{"formula": "Ga₇P₅Sb₂", "sg": "Cm", "case": "zinc incorporated on the gallium sublattice (ZnGa) (site 3 of 7), 1-in-21 replacement", "xc": "DFT-LDA", "remark": "doubtful", "net spin moment of the cell [μB]": 0.000, "largest spin moment on one atom [μB]": 0.000}
{"formula": "Cs₂PdAuO₄", "sg": "Amm2", "case": "(0 1 0) slab, 7.8 Å thick film", "xc": "r2SCAN meta-GGA", "mean distance to the nearest neighbour [Å]": 2.211, "distance between the film's outermost nuclei [Å]": 5.016, "shortest distance between two atoms [Å]": 1.976}
{"formula": "CdSbP", "sg": "C2", "case": "Bi substituting for Sb, 1 in 8", "xc": "r2SCAN meta-GGA", "substitution energy [eV]": 0.25}
{"formula": "LaBiPbSnO₆", "sg": "R3", "xc": "PBEsol+D3", "calculated band gap [eV]": 1.97}
{"formula": "wurtzstannite CZTS", "case": "vanadium incorporated on the tin sublattice, 1-in-4 replacement", "xc": "HISS", "calculated widest gap near the Fermi level [eV]": 1.645, "calculated gap between filled and empty levels [eV]": 1.645, "net spin moment of the cell [μB]": 1, "largest spin moment on one atom [μB]": 1.119}
{"formula": "Ca₂Pd₃", "case": "slab model of the (110) surface, around 9 angstroms thick, outermost calcium swapped out for lanthanum", "xc": "DFT (PBEsol)", "calculated band gap [eV]": 0.00}
{"formula": "LuScTa₂O₈", "sg": "P2", "xc": "r2SCAN meta-GGA", "lattice constant a [Å]": 4.919, "lattice constant b [Å]": 5.714, "lattice constant c [Å]": 5.180}
{"formula": "Sc2Hf5ZrN8", "sg": "I4/mmm", "xc": "N12", "energy of formation [eV per atom]": -1.76}
{"formula": "Zr₂MgTi₅Ru₄", "sg": "I4/mmm", "case": "pair arrangement: intermediate", "xc": "r2SCAN+SOC", "remark": "doubtful: it includes the strain energy of another functional's geometry", "interaction energy of the pair (negative for attraction) [eV]": 0.005}
{"formula": "TiVInC", "sg": "P6₃mc", "case": "neutral carbon vacancy (Vac_C), periodic cell with 32 atoms", "xc": "PBEsol+DMFT", "largest lasting moment of a d shell in the paramagnet [μB]": 0.668, "largest instantaneous moment of a d shell [μB]": 1.971}
{"formula": "Y₃Ni₈Ag", "sg": "Cm", "case": "neutral yttrium-on-nickel antisite (YNi) (site 2 of 4), relative to the pure elements, supercell of 36 atoms", "xc": "PET-OMat-S (machine-learned potential)", "defect formation energy [eV]": 2.51}
{"formula": "Sc₁₂CuIn₃", "sg": "P4/mmm", "case": "lead incorporated on the indium sublattice (PbIn) (site 1 of 2), 1-in-6 replacement", "xc": "DFT (PBEsol)", "lattice constant a [Å]": 4.449, "lattice constant c [Å]": 17.49, "mean distance from the doped site to its 12 nearest neighbours [Å]": 3.168, "change in volume per atom [%]": 0.315}
{"formula": "CsScCdBr6", "sg": "P312", "case": "neutral Br vacancy, 27-atom cell", "xc": "SCAN+rVV10", "net spin moment of the cell [μB]": 1, "largest spin moment on one atom [μB]": 0.482}
{"formula": "Cs₂Rh₂Se₃S", "sg": "Cm", "xc": "DFT (PBEsol)", "energy of formation [eV per atom]": -0.73}
{"formula": "LaYP₂", "sg": "P4/mmm", "case": "gadolinium incorporated on the yttrium sublattice (GdY), 1-in-8 replacement", "xc": "r2SCAN meta-GGA", "substitution energy [eV]": 0.14}
{"formula": "Mg₈Ga", "sg": "I4/mmm", "case": "cadmium incorporated on the gallium sublattice (CdGa), 1-in-8 replacement", "xc": "MACE-MPA-0 (machine-learned potential)", "substitution energy [eV]": 0.04}
{"formula": "FeAg₂CuO₄", "sg": "P2/m", "case": "neutral copper vacancy (VCu), relative to the pure elements, supercell of 32 atoms", "xc": "r2SCAN meta-GGA", "defect formation energy [eV]": 2.51}
{"formula": "Sr₃SeTe₂", "sg": "C2/m", "case": "phosphorus incorporated on the selenium sublattice (PSe), 1-in-5 replacement", "xc": "LMBJ", "net spin moment of the cell [μB]": 1, "largest spin moment on one atom [μB]": 0.329}
{"formula": "Al₇P₃As₄", "sg": "P1", "case": "germanium incorporated on the arsenic sublattice (GeAs) (site 4 of 4), 1-in-8 replacement", "xc": "r2SCAN meta-GGA", "remark": "doubtful", "substitution energy [eV]": 2.18}
{"formula": "hexagonal YH₃O₃", "case": "(0001) slab, 8.7 Å thick film", "xc": "DFT-LDA", "electron affinity [eV]": 1.83}
{"formula": "Mg3Sc4Rh", "sg": "P4/mmm", "case": "(110) surface, 4.6 Å film", "xc": "DFT (PBEsol)", "density of states within about 0.2 eV of the Fermi level [states/eV per atom]": 1.093, "largest spin moment on one atom [μB]": 0.000}
{"formula": "Mg₆Pt₂Ag", "sg": "P-3m1", "case": "(10-11) slab, 7.2 Å thick film", "xc": "SevenNet-0 (machine-learned potential)", "surface energy [J/m²]": 0.65}
{"formula": "MgGaAlSe₂Te₂", "sg": "C2", "xc": "DFT (PBEsol)", "static permittivity": 10.2}
{"formula": "In₄AlP₅", "sg": "I-4m2", "xc": "r2SCAN meta-GGA", "volume [Å³ per atom]": 24.6}